1. Sr2RhZn4Ga3 (P-4m2): r²SCAN permittivity at 633 nm (ε1) -6.0, permittivity at 633 nm (ε2) 16